PBEsol on HSE06 geometries run on diamond cubic Si (space group Fd-3m), Sn on Si's site next to Te on Si's site, charge +1, spin 1/2, about C3v symmetry, nucleus: Si with 4 Si at 2.35 to 2.36 Å, 4.47 Å from the atom with the most spin, mean of 3 alike (remark: probably depends on the cell's size) finished: spin density integrated over the atom's Voronoi cell = 0.003 electrons
HSE06-D3(BJ)//r²SCAN+rVV10 run on β-Si3N4 (0001) slab with 6.0 surface NH2 and 6.0 surface NH per square nanometer, etch step (*N)2(*NH)SiF + HF(g) + NH3(g) → (*N)(*NH)SiF2 + *NH + NH3(g) (HF breaking the Si-N back bond (to *N), with NH3 as the proton's relay), 1.50 nm² slab cell (remark: not checked against measurements; a proton is already shared or passed in the adsorbed state) finished: ΔE_co-ads of the two molecules prior to reaction (negative means binding) = -1.12 eV
r²SCAN run on Ga-Zn-O in the amorphous phase (Ga:Zn at. ratio 1:2), O atom (bonded to 1 Ga and 3 Zn; 2.87 Å from the defect) at an O vacancy holding one H (charge +1; as H on metal; the missing O was bonded to 1 Ga and 3 Zn; nearest metals Ga at 1.8 Å, Zn at 2.0 Å, Zn at 2.3 Å, Zn at 3.1 Å and Ga at 3.4 Å) (remark: such values missed their lab check; a learned potential made the glass; includes a lasting rearrangement of the glass) finished: ¹⁷O quadrupole coupling constant (C_Q) = -2.91 MHz, quadrupole asymmetry parameter η = 0.35
HSE06 run on cubic indium oxide, Sn–N complex (Sn_In–N_O), charge +1, spin 1/2, on the In site with 6 O at a mean 2.18 Å, about C1 symmetry, nucleus: O with 4 In at 2.10 to 2.24 Å, 2.92 Å from the atom with the most spin finished: N_p↑ − N_p↓ in the atom's PAW sphere = 0.031 electrons
rev-vdW-DF2 run on adsorbate-free monoclinic WO3(001) surface, ordered monolayer of the carboxylic acid C7HF5O2 (R-COOH → RCOO* + H*, R = pentafluorophenyl, H* on a surface anion), packing density 3.69 molecules/nm², 2 per supercell (remark: this kind of calculation missed its lab check; protons moved, so the layer isn't quite the equation's product) finished: ML thickness (top atom of uncoated substrate to top atom of film, leaving out H) = 6.0 angstrom
r²SCAN run on zinc-blende indium phosphide, P–N complex (P_In–N_P), charge 0, C3v symmetry, local vibrational mode: the 6th highest of 7 found about its light atoms, in a phonon gap (remark: further local modes may be missing) finished: KE(defect N)/KE(mode) = 0.33, fraction of the mode's kinetic energy on an In atom 2.10 Å from the defect's N (largest fraction among 3 such atoms) = 0.15, fractional contribution to the mode's kinetic energy from the 2nd largest contributor of 3 indium atoms 2.10 Å from the defect's nitrogen = 0.15, fraction of the mode's kinetic energy on an In atom 2.10 Å from the defect's N (3rd largest fraction among 3 such atoms) = 0.15, KE(defect P)/KE(mode) = 0.06, tilt of the defect N atom's oscillation direction away from ⟨111⟩ = 0 degrees
PBE0-D3(BJ)//ωB97X-D3(BJ) run on product complex of the gas-phase ligand exchange Cu(acac)2 + Si2H6 → CuH(acac) + CH3C(O)CHC(CH3)OSiH2SiH3, doublet; acac: acetylacetonate (remark: not checked against measurements) finished: relative enthalpy at 298 K (vs. separated reactants) = 61.9 kJ mol⁻¹
RPBE run on Co_Al at the Σ3 (111)[1-10] STGB in CsCl-type RuAl, solute coverage of one atom per 0.62 nm² (remark: not checked against measurements; the fracture surfaces are metastable) finished: Rice-Wang embrittlement energy per solute atom, signed negative for embrittlers and positive for cohesion enhancers, solute at its lowest-energy site on either fracture surface = -0.56 eV
PW6B95-D3(BJ)//ωB97X-D3(BJ) run on product complex of the gas-phase ligand exchange SiH2I2 + Al(N(CH3)2)3 → SiHI2N(CH3)2 + AlH(N(CH3)2)2, singlet state (remark: not checked against measurements) finished: relative enthalpy at 298 K (vs. separated reactants) = -87.7 kJ mol⁻¹
rev-vdW-DF2 run on Mo(acac)3 on Mo(110) with 14.3 preadsorbed Zn atoms per nm², 1.75 nm² cell, acac: acetylacetonate (remark: this method missed its lab check on clean surfaces) finished: adsorption energy E_ads (negative = bound) = -0.64 eV
HSE06 run on interstitial O near the interface of HfO2 on Ge(001), 0.5 Å into the Ge from interface 1, the upper (001) face of Ge against HfO2, bonded to 2 Ge at charge +2, bonded to 1 Ge + 1 Hf at charge -2, Fermi level at the VBM of Ge, against O2 molecules (remark: one site in one model; includes a wider rearrangement of the stack; not checked against measurements) finished: E_f (q = +2) = -3.74 eV
r²SCAN run on amorphous oxide with a metal composition of In:Ga:Zn = 1:4:1, metal with the most spin at an O vacancy holding one H (charge 0; with one electron trapped on metals) (remark: not checked against measurements; a learned potential made the glass; this method's Ga and In couplings were 30 to 70% too small in two measured radicals; the isotropic part lacks core polarization; such forms are almost never the stable ones; some sites may ionize in a larger cell; some sites have a separate and much higher structure than the next lower charge's) finished: isotropic ⁶⁹Ga hyperfine coupling, mean over 17 sites where that is Ga = 2431 MHz, minimum ⁶⁹Ga A_iso over 17 sites where that is Ga = 1175 MHz, highest ⁶⁹Ga Fermi-contact hyperfine coupling across 17 sites where that is Ga = 4287 MHz, scatter (1σ) of the isotropic ⁶⁹Ga hyperfine coupling over 17 sites where that is Ga = 869 MHz, isotropic ⁶⁹Ga hyperfine coupling (mean over the 10 sites where it's bonded to 3 O) = 2399 MHz, isotropic ⁶⁹Ga hyperfine coupling (mean over the 3 sites where it's bonded to 3 O and 1 H) = 2285 MHz
PBEsol run on TiO2 in the rutile structure with In on 1 of the Ti sites and Li on 1 of the interstitial sites in 16 formula units, minimum-energy configuration among those tried, relaxed to σ = 0, SG P1, ideal rutile axes a ≤ b, one domain, 0 K, constant strain (remark: the same calculation in r2SCAN+rVV10 missed its lab check; the rutile cell can't hold a distortion that may lower it; undoped rutile TiO2 comes out much too soft) finished: smallest principal component of the static permittivity tensor = 108, middle eigenvalue of the static dielectric tensor = 190, largest eigenvalue of the static dielectric tensor = 225
RPBE//rev-vdW-DF2 run on SiH3SiHSiH3 adsorbed on the Cl-precovered (6.9 nm⁻²), Ni/Si-terminated NiSi(111) surface, slab cell with a surface area of 1.16 nm² (remark: the same calculation in rev-vdW-DF2 missed its lab check on clean surfaces) finished: formation energy relative to SiH4(g) and H2(g) = 1.14 eV, change in adsorption energy relative to the clean surface (positive = weaker binding) = 1.45 eV
TASK on r²SCAN+rVV10 geometries run on short-circuited TiN(111)/Pca2_1-Hf0.5Zr0.5O2(001)/TiN(111) heterostructure with each electrode terminated by its Ti plane, 8 cation planes (ordered alloy), rock-salt TiN under strain to fit the film, abrupt single-domain interfaces, polarization taken relative to cubic fluorite, top interface missing 1/2 O per outermost cation, polarized away from the top interface (remark: the same calculation in HSE06 missed its lab check; the film became distorted at an interface) finished: electron barrier height for polarization directed toward the interface = 0.54 eV
PBEsol run on NiSi2 (nickel disilicide) (space group No. 225), fluorite structure, uniaxial tension along [100], all other stress components relaxed (remark: past the first instability in r2SCAN) finished: true stress σ at a tensile strain of 70% = 31.3 GPa
HSE06 + one-dimensional multiphonon theory run on quartz (silica) (space group No. 154), Ge–Al complex (Ge_Si–Al_Si), spin magnetic moments of 2 and 1 μB in charge states +1 and 0, respectively, metastable in charge state +1 (remark: the pair isn't bound at some charges; from an extrapolated curve; such values missed their lab check badly, and real capture can be far faster) finished: direct non-radiative multiphonon capture cross-section for holes at 300 K, defect initially in charge state 0 = 4e-17 cm², direct non-radiative multiphonon capture cross-section for holes at 150 K, defect initially in charge state 0 = 2.7e-18 cm², direct non-radiative multiphonon capture cross-section for holes at 450 K, defect initially in charge state 0 = 1.4e-16 cm², direct multiphonon rate coefficient for hole capture at T = 300 K into the defect with initial charge q = 0 = 2.3e-10 cm³/s, apparent activation energy E_σ for hole capture at charge 0, from the cross-section near 300 K = 0.09 eV
transition-state theory on RPBE//r²SCAN+rVV10 run on otherwise bare InAs(110), reaction PH2* → PH* + H* (decomposition of an adsorbed fragment; the group's H moves to a surface As atom that is three or more bonds from its site) at two bonded surface atoms (In-PH2 and As-H), in-plane supercell area 1.57 nm² (remark: r2SCAN+rVV10 missed its lab check on barriers; the surface rearranged as it relaxed) finished: common logarithm of the reaction rate constant over the barrier (s⁻¹) at T = 400 °C = 0.4, common logarithm of the reaction rate constant over the barrier (s⁻¹) at T = 550 °C = 2.4, common logarithm of the reaction rate constant over the barrier (s⁻¹) at T = 700 °C = 3.8
r²SCAN run on monoclinic zirconia, Ta–Al complex (Ta_Zr–Al_Zr), charge 0, atom: Ta with 7 O at 1.94 to 2.29 Å, part of the defect finished: QTAIM atomic charge of Ta in the ground state = 2.92 e
HSE06 on r²SCAN+rVV10 geometries run on polar orthorhombic Hf0.5Zr0.5O2 (space group 29) with cation-site Zn at 3.12% and compensating O vacancies on 1.56% of the O sublattice, (001) film, -2% biaxial strain, Zr16Hf15ZnO63 SQS cell, homogeneous polarization switching with polar and spacer layers interchanged finished: calculated band-gap energy (at the transition state) = 5.3 eV
G0W0@ωB97X-D3(BJ)//ωB97X-D3(BJ) run on gaseous OsCl4, name: osmium tetrachloride (remark: not checked against measurements; a ground state's spin is unsure) finished: vertical ionization energy from occupied level 1 (counted from the HOMO, degenerate levels as one) = 10.3 eV, vertical ionization energy from occupied level 2 (counted from the HOMO, degenerate levels as one) = 10.6 eV, vertical ionization energy from occupied level 3 (counted from the HOMO, degenerate levels as one) = 11.2 eV, vertical ionization energy from occupied level 4 (counted from the HOMO, degenerate levels as one) = 11.4 eV, vertical ionization energy from occupied level 5 (counted from the HOMO, degenerate levels as one) = 11.6 eV, vertical ionization energy from occupied level 6 (counted from the HOMO, degenerate levels as one) = 11.8 eV
HSE06 run on ScAl7N8 (space group Cm), Pt on Al's site, an ordered alloy, on the 2a site with 4 N neighbours at a mean 1.91 Å finished: Pt–N nearest-neighbour bond length for charge +2 = 1.94 angstrom, distance of the Pt atom from the lattice site, charge +2 = 0.36 angstrom, Pt–N nearest-neighbour bond length for charge +1 = 2.02 angstrom, distance of the Pt atom from the lattice site, charge +1 = 0.39 angstrom, Pt–N nearest-neighbour bond length for charge 0 = 2.09 angstrom, distance of the Pt atom from the lattice site, charge 0 = 0.36 angstrom
r²SCAN+rVV10 run on one adsorbed Ta atom on an Nb(110) substrate finished: minimum adatom–Nb distance in the ground-state adsorption geometry = 2.53 angstrom, adsorption height at the most stable site, measured from the clean surface's topmost atom = 1.76 angstrom, QTAIM (Bader) charge at the minimum-energy site = -0.24 e, magnitude of the adatom's Hirshfeld magnetic moment (spin only) at the lowest-energy site = 0.73 μ_B
r²SCAN run on Zr at the Σ9 (114)[1-10] symmetric tilt grain boundary in fcc Cu, one solute atom per 1.08 nm² (remark: this method missed its lab check) finished: solute segregation energy to the lowest-energy site from a substitutional site in bulk Cu (negative if bound) = -0.95 eV